{"formula": "Y3MoO6", "sg": "R-3", "xc": "r2SCAN+U", "free path beyond which half of the heat is carried at 300 K by the Boltzmann equation in r2SCAN+U [nm]": 109.7, "share of the heat-carrying phonons' scattering that is by four-phonon collisions at 300 K by the Boltzmann equation in r2SCAN+U [%]": 2.1, "rise in the lattice thermal conductivity in r2SCAN+U at 300 K with one isotope of each element [%]": 0.67}
{"formula": "nickel manganese oxide Ni2Mn3O8", "sg": "C2/m", "xc": "r2SCAN+U", "free path beyond which half of the heat is carried at 300 K by the Boltzmann equation in r2SCAN+U [nm]": 115.2, "share of the heat-carrying phonons' scattering that is by four-phonon collisions at 300 K by the Boltzmann equation in r2SCAN+U [%]": 2.8}
{"formula": "triple perovskite Ta2CoBa3O9", "xc": "r2SCAN+U", "free path beyond which half of the heat is carried at 300 K by the Boltzmann equation in r2SCAN+U [nm]": 21.1, "share of the heat-carrying phonons' scattering that is by four-phonon collisions at 300 K by the Boltzmann equation in r2SCAN+U [%]": 6.0}
{"formula": "CaCu2V2O8", "sg": "P21/c", "xc": "r2SCAN+U", "free path beyond which half of the heat is carried at 300 K by the Boltzmann equation in r2SCAN+U [nm]": 14.9, "share of the heat-carrying phonons' scattering that is by four-phonon collisions at 300 K by the Boltzmann equation in r2SCAN+U [%]": 17.0}